First-principles data

formula & space group & system & theory & result \\
\hline
MoFe5 & P-62m & - & MACE-MPA-0 (machine-learned potential) & ΔE_f 0.14 eV per atom \\
Sr2RhCdN & P4/mmm, #123 & +2% strain applied along the [001] axis & WC & mean density of states in a window of roughly ±0.2 eV centred on E_F 0.431 states/eV per atom \\